Computed values

- cuprite (Cu2O), at T = 300 K: r2SCAN third- to second-order force ratio F3/F2 in percent at classical thermal displacements 25, four-phonon percentage of the total scattering rate of heat-carrying phonons 27, percent of lattice heat conduction due to interband phonon tunneling 6
- Ag6TeO6 in R-3: r²SCAN+SOC (remark: The undoped crystal's own electrons and holes change the coefficient by 10 μV/K or more up to 10¹⁹ per cm³ at 600 K and up to 10²⁰ at 900 K, and the second set's often at heavier doping and lower temperature too. Those values, of which some even have their sign reversed, hang on the gap, and on giving electrons and holes the same relaxation time. r2SCAN usually makes a gap too narrow. HSE06 gives these bands a gap of 1.20 eV) intrinsic conductivity normalised by the relaxation time τ at 300 K 0.0014 ×10¹⁸ per Ω m s, intrinsic conductivity normalised by the relaxation time τ at 600 K 0.21 ×10¹⁸ per Ω m s, intrinsic conductivity normalised by the relaxation time τ at 900 K 1.3 ×10¹⁸ per Ω m s
- F3Fr2Tl in Cmcm, orthorhombic: r2SCAN phonon free energy at 50 K 16 meV atom⁻¹, phonon free energy at 100 K 7 meV atom⁻¹, phonon free energy at 200 K -27 meV atom⁻¹, phonon free energy at 298 K -73 meV atom⁻¹, phonon free energy at 600 K -257 meV atom⁻¹, phonon free energy at 1000 K -560 meV atom⁻¹
- AgAl3As2Te2 in P-4m2: r2SCAN refractive index for light polarized perpendicular to the c axis 2.805, index of refraction for c-polarized light 2.877